DFT results

Crystal & Space group & System & Functional & Remark & A(¹³C) principal value (smallest in magnitude) [MHz] & Principal ¹³C hyperfine coupling constant of intermediate magnitude [MHz] & ¹³C hyperfine tensor eigenvalue with the largest absolute value [MHz] & Core-polarization contribution to the ¹³C isotropic hyperfine coupling constant [MHz] \\
\hline
4H-SiC & P63mc & N on C's site next to interstitial O, 4H polytype, charge 0, spin 1/2, on the quasi-cubic site of C, about Cs symmetry, nucleus: C with 4 Si at 1.88 to 1.90 Å, 3.57 Å from the atom with the most spin & HSE06 & this charge is never the stable one & 20.4 & 20.4 & 20.9 & 0.62 \\
m-hafnium oxide & - & $\mathrm{C_{O}}$–$\mathrm{C_{O}}$ complex, charge +1, spin 1/2, on the O site with 3 Hf at a mean 2.08 Å and the O site with 3 Hf at a mean 2.08 Å, about C1 symmetry, nucleus: C with 1 C at 1.30 Å and 3 Hf at 2.29 to 2.62 Å, part of the defect and with the most spin & HSE06 & - & -19.8 & -23.0 & 46.0 & -22.8 \\
C & Fd-3m & F on C's site, charge -1, spin 1, about C3v symmetry, nucleus: C with 3 C at 1.46 to 1.48 Å, with the most spin, mean of 3 alike & HSE06 & - & 49.0 & 49.4 & 139 & -34.9 \\
silicon & - & $\mathrm{C_{i}}$–$\mathrm{Pt_{Si}}$ complex, charge +1, spin 1/2, about Cs symmetry, nucleus: C with 3 Si at 1.81 to 1.84 Å, part of the defect and with the most spin & HSE06 & - & 7.10 & 9.46 & 155 & -58.8 \\
sinoite (disilicon dinitride oxide) & - & $\mathrm{C_{N}}$–$\mathrm{C_{N}}$ complex, charge +1, spin 1/2, about C1 symmetry, nucleus: C with 3 Si at 1.82 to 1.87 Å, part of the defect and with the most spin & HSE06 & this charge is never the stable one & -5.83 & -17.8 & 168 & -60.6 \\
beta-silicon nitride & P6$_3$/m, no. 176 & $\mathrm{C_{Si}}$–$\mathrm{B_{Si}}$ complex, charge 0, spin 1/2, about C1 symmetry, nucleus: C with 3 N at 1.34 to 1.44 Å, part of the defect, 2.57 Å from the atom with the most spin & HSE06 & - & -0.47 & -0.79 & 1.96 & -0.16 \\
alpha-alumina & R$\bar{3}$c, no. 167 & $\mathrm{C_{O}}$, charge -1, spin 1/2, about C2 symmetry, nucleus: C with 4 Al at 1.88 to 1.97 Å, part of the defect and with the most spin & HSE06 & - & -36.1 & -36.4 & 158 & -71.3 \\
baddeleyite (zirconia) & - & $\mathrm{C_{i}}$, charge +1, spin 1/2, about C1 symmetry, nucleus: C with 2 O at 1.40 Å and 2 Zr at 2.34 to 2.39 Å, part of the defect and with the most spin & HSE06 & this charge is never the stable one & 49.9 & 51.4 & 235 & -67.6 \\
HZO & Pc, no. 7 & $\mathrm{C_{O}}$, polar orthorhombic phase, Hf and Zr in alternate (001) planes, charge +1, spin 1/2, on the O site with 2 Hf and 2 Zr at a mean 2.19 Å, about C1 symmetry, nucleus: C with 1 O at 1.43 Å, 2 Zr at 2.23 to 2.26 Å and 2 Hf at 2.36 to 2.53 Å, part of the defect and with the most spin & HSE06 & this charge is never the stable one & -5.32 & -10.6 & 179 & -72.1 \\